HLE17 predicts that InCrO2 in R-3m, #166 has a magnetization M of 0.76 Bohr magnetons per atom.
HSE gives NdCu2Ge2 in I4/mmm, #139 a magnetization M of 0.61 Bohr magnetons per atom.
rVV10 predicts that HfMnFe6Al4 in C2/m, #12 has a magnetization M of 0.32 Bohr magnetons per atom.
DFT-LDA gives TaFeRh2 in P4/mmm, #123 (using the TaRuRh2 cell parameters) a magnetization M of 0.36 Bohr magnetons per atom.
vdW-DF-C09 gives Ni6SiGa in P4/mmm a magnetization M of 0.00 Bohr magnetons per atom.
BEEF-vdW predicts that Fe3CoMn2 in P4/mmm (at 10 GPa) (remark: doubtful) has a magnetization M of 0.55 Bohr magnetons per atom.
Experimentally, Co2MnSn (Fm-3m) has a saturation moment per atom of 1.27 μB. HSE gives L21 Co2MnSn a magnetization M of 1.86 Bohr magnetons per atom.
PBEsol+U gives PrAuGe in P63mc a magnetization M of 0.68 Bohr magnetons per atom.
GGA-PBEsol gives MnFe2Pd3 in P4/mmm (on the lattice of MnFe2Co3) a magnetization M of 1.71 Bohr magnetons per atom.
HSE predicts that SrVF6 in R-3m (on the lattice of BaVF6) has a magnetization M of 0.12 Bohr magnetons per atom.
rev-vdW-DF2 gives Ni2AuZn in C2/m, #12 a magnetization M of 0.13 Bohr magnetons per atom.
GGA-PBEsol predicts that Hg2MnZnS2Se2 in P1, #1 has a magnetization M of 0.00 Bohr magnetons per atom.
r²SCAN+SOC predicts that Cd2Fe3Si in R-3m has a magnetization M of 1.25 Bohr magnetons per atom.
GGA-PBEsol predicts that Mn3Co5RuBi3 in Imm2 has a magnetization M of 1.42 Bohr magnetons per atom.
DFT-LDA gives RuCuBi2O6 in R3, #146 (external pressure of 2 GPa) (remark: not the ground state) a magnetization M of 0.00 Bohr magnetons per atom.
HSE gives Ni3Zn in Pm-3m, #221 a magnetization M of 0.38 Bohr magnetons per atom.
r²SCAN+D3(BJ) gives TaWV2S8 in Pmm2, #25 ((010) biaxial strain, ε = +0.8%) a magnetization M of 0.22 Bohr magnetons per atom.
HSE gives nickel tungstate in P-1, #2 (remark: not the ground state) a magnetization M of 0.33 Bohr magnetons per atom.
r²SCAN predicts that WFeCoSi in F-43m, #216 has a magnetization M of 0.70 Bohr magnetons per atom.
r²SCAN predicts that Fe2Co in I4/mmm, #139 (external pressure of 8 GPa) has a magnetization M of 2.45 Bohr magnetons per atom.
PBEsol+SOC gives Li3UO4 in I4/mmm, #139 (+2% [100] uniaxial strain) a magnetization M of 0.10 Bohr magnetons per atom.
HSE gives PrAuSn in P63mc, #186 a magnetization M of 0.67 Bohr magnetons per atom.
BLYP gives Li2MnSnSe4 in I-4, #82 a magnetization M of 0.00 Bohr magnetons per atom.
BEEF-vdW predicts that HfZrVNi in P4mm, #99 has a magnetization M of 0.18 Bohr magnetons per atom.
LDA (VWN) gives Co6SiGe2 in P-62m, #189 a magnetization M of 0.46 Bohr magnetons per atom.
TM gives Fe2Si in P-3m1 a magnetization M of 0.67 Bohr magnetons per atom.
rev-vdW-DF2 predicts that TiMnTe4 in P-3m1, #164 (external pressure of 1.5 GPa) has a magnetization M of 0.45 Bohr magnetons per atom.
HSE predicts that D03 Fe3Ga in Fm-3m (at 2 GPa) has a magnetization M of 2.20 Bohr magnetons per atom.
HISS predicts that Ba2HfMnO6 in Fm-3m, #225 (remark: not the ground state) has a magnetization M of 0.30 Bohr magnetons per atom.
r²SCAN gives FePtNi in I4mm, #107 ((110) biaxial strain, ε = +2.4%) a magnetization M of 1.39 Bohr magnetons per atom.
r²SCAN+SOC predicts that Sc6TaVO2 in Fm-3m, #225 has a magnetization M of 0.29 Bohr magnetons per atom.
DFT-LDA predicts that MgScCo2Ni2 in Imm2, #44 has a magnetization M of 0.35 Bohr magnetons per atom.